DFT results

According to PET-MAD, by classical dynamics at 300 K, As4Ba5Pd4 (#71) (temperature: 1200) has a linear thermal expansion at 300 K in dynamics under a universal potential of 15.6 10⁻⁶/K.